At the DFT (r2SCAN) level, Ag2WO2F4 [Pbcn] shows a volume of 15 A^3/atom.

At the DFT (r2SCAN) level, rhombohedral RuIrPd2 [R3m] shows an average volume of ruthenium atoms by Bader partitioning of 13.4 Å^3, an average volume of iridium atoms by Bader partitioning of 14.9 Å^3 and an average volume of palladium atoms by Bader partitioning of 14.6 Å^3.

At the DFT (r2SCAN) level, Co3S8 [R-3] (remark: metallic, and in good metals electrons carry most of the heat) shows a bulk modulus divided by modulus of rigidity of 1.51, a longitudinal acoustic velocity of 6.59 km/s, a S-wave velocity V_S of 3.91 km/s, an average acoustic velocity of 4.33 km/s, a θ_D of 523 K and a minimum lattice thermal conductivity κ_min of 1.3 W/(m·K).

At the DFT (r2SCAN) level, CaFe2O4-type NaRh2O4 shows a C_abs/V of a small sphere in water (400–700 nm) of 7.8 μm²/μm³ and a C_abs/V of a small sphere in water (700–1350 nm) of 6.6 μm²/μm³.

According to DFT (r2SCAN), tetragonal TiTa2B2 [P4/mbm] has an absorptive part of the interband relative permittivity at 0.5 eV of 63, an absorptive part of the interband relative permittivity at 0.75 eV of 38, an absorptive part of the interband relative permittivity at 1 eV of 23, an absorptive part of the interband relative permittivity at 1.25 eV of 18, an absorptive part of the interband relative permittivity at 1.5 eV of 16 and an absorptive part of the interband relative permittivity at 2 eV of 22.

According to r2SCAN shifted to the HSE06 gap, monoclinic La2CuPtO6 [C2/m] has a refractive index n (λ → ∞) of 2.41, an optical permittivity ε_opt of 5.80, a refractive index at 589 nm of 2.55, a Δn (long-wavelength limit) of 0.169, a double refraction for 589 nm light of 0.249 and a reciprocal dispersive power of 10.

At the r2SCAN+rVV10 level, hexagonal BaAl [P63/mmc] shows an average volume of barium atoms by Bader partitioning of 51.8 Å^3 and an average volume of aluminum atoms by Bader partitioning of 31.8 Å^3.

According to DFT (r2SCAN), orthorhombic Mg2CdS3 [Fdd2] has an a-axis hole effective mass of 1.0 m0, an effective hole mass along the crystallographic c axis of 1.6 m0 and a hole effective mass along b of 3.3 m0.